With DFT-HSE06, we obtain for V4Ir (space group C2/m, monoclinic) an energy of formation of -0.4 eV per atom.

With rMS-RPBEl, we obtain for Ti2C (dititanium carbide) (space group Pbcn, orthorhombic) (remark: doubtful: it includes the strain energy of another functional's geometry) an energy of formation of -0.6 eV per atom.

Calculations on Bi2ScInO (space group P4/mmm, tetragonal) with DFT-HSE06 yield an energy of formation of -0.7 eV per atom.

With r2SCAN+rVV10, we obtain for NiRh3Al8 (space group Pm-3m, cubic) an energy of formation of -0.6 eV per atom.

Calculations on ScPdCuGe2 (space group I-4m2) with DFT-r2SCAN yield an energy of formation of -0.6 eV per atom.

Calculations on Ag2ZnSiS2Te2 (space group Fmm2, orthorhombic) with rev-vdW-DF2 (remark: doubtful: it includes the strain energy of another functional's geometry) yield an energy of formation of -0.3 eV per atom.

Calculations on Ti5Nb3 (space group P4/mmm, tetragonal) with r2SCAN+D3(BJ)-ATM yield an energy of formation of 0.1 eV per atom.

Calculations on Ag2HgSnSe2Te2 (space group Fmm2, orthorhombic) with DFT-HSE06 yield an energy of formation of -0.3 eV per atom.

With vdW-DF2, we obtain for CdZn5S6 (space group R3m, rhombohedral) an energy of formation of -0.9 eV per atom.

With PET-OMat-S (machine-learned potential), we obtain for Sc3BiSbTe (space group C2/c, monoclinic) an energy of formation of -0.9 eV per atom.

Calculations on WVN2 (space group P-6, hexagonal) with vdW-DF2 yield an energy of formation of -0.6 eV per atom.

With PET-OMat-S (machine-learned potential), we obtain for Ca2Cu3 (space group Immm, orthorhombic) an energy of formation of -0.1 eV per atom.